Calculated properties

WNb3STe7 (space group Pm) / rev-vdW-DF2 / density of states within about 0.4 eV of the Fermi level: 0.555 states/eV per atom
Ga2Al4N3Sb3 (space group P3m1), pressurized to 1 GPa / rVV10 / density of states within about 0.4 eV of the Fermi level: 0.306 states/eV per atom
HfTaNbN3 (space group P2_1/m), uniaxial strain ε = -2.4% along [100] / WC / density of states within about 0.4 eV of the Fermi level: 0.307 states/eV per atom
ordered NbS0.25Se1.75 (space group P3m1), under biaxial strain of -2% in the (0001) plane / GFN1-xTB (tight binding) / density of states within about 0.4 eV of the Fermi level: 1.051 states/eV per atom / energy relative to the unstrained cell: 4.116 meV/atom / mean in-plane stress, positive in tension: -2.232 GPa
ordered TaS0.5Se1.5 (space group R3m) / PBE+D3(BJ) (remark: doubtful: the average over energy may be far from the value at the Fermi level itself, and can even change the other way) / density of states within about 0.4 eV of the Fermi level: 0.621 states/eV per atom
TiNb2N3 (space group C2/m), -2.4% biaxial strain in the (001) plane / r²SCAN+D3(BJ) / density of states within about 0.4 eV of the Fermi level: 0.414 states/eV per atom
NbVW2Ge4Si4 (space group Pmmm) / PBEsol / density of states within about 0.4 eV of the Fermi level: 0.321 states/eV per atom
NbReS2Te2 (space group Pmn21), -1.2% biaxial strain in the (001) plane / rev-vdW-DF2 / density of states within about 0.4 eV of the Fermi level: 0.368 states/eV per atom / energy relative to the unstrained cell: 3.755 meV/atom / mean in-plane stress, positive in tension: -2.253 GPa